monoclinic Cd3Au3Ag2 [C2/m] / GGA-PBEsol (remark: doubtful: two programs disagree under PBEsol) / mixing energy relative to Au3Ag and Cd3Ag in the Cmmm structure: -115.6 meV/atom